DFT results

According to rev-vdW-DF2, Si2Cl6 adsorbed on Ni/Si-terminated NiSi(111) precovered with 1.9 acac per nm² (1.54 nm² cell, acac: acetylacetonate) has a longest intra-adsorbate Cl-Si bond length of 2.06 Å and a Si–Si bond length in the adsorbate of 2.34 Å.